| Formula | Symmetry | Case | Functional | Near-Fermi-level density of states (DOS, window half-width ≈ 0.4 eV) [states/eV per atom] |
|---|---|---|---|---|
| ZnAuPd6 | P4/mmm | neutral palladium-on-gold antisite defect (Pd_Au), 32-atom simulation cell | MS-PBEl | 0.980 |